Simulation summary

r2SCAN gives a Zn atom (bonded to 5 O; 2.32 Å from the defect) at an O vacancy (charge +2; the missing O was bonded to 3 Ga and 1 Zn; nearest metals Ga at 2.1 Å, Zn at 2.3 Å, Ga at 2.4 Å, Ga at 2.4 Å and Ga at 3.1 Å) in low-density amorphous structure of InGaZnO4 at 5.53 grams per cubic centimetre (remark: not checked against measurements; a learned potential made the glass; without the cell's charged background, about 0.2 eV higher per unit of positive charge; with the core hole its sign may differ) an initial-state ΔBE(Zn 1s) vs. the Zn mean in the defect-free film of 0.30 eV and a change in the atom's initial-state Zn 1s binding energy on introducing the defect of 0.54 eV.